{"formula": "AlB₃P₄", "sg": "Cm", "case": "+1.6% biaxial strain in the (010) plane", "xc": "CHGNet 0.3.0 (machine-learned potential)", "atomic volume [Å³ per atom]": 13.8}
{"formula": "SeOCl₂", "sg": "P2₁/m", "xc": "optB86b-vdW", "atomic volume [Å³ per atom]": 23.8}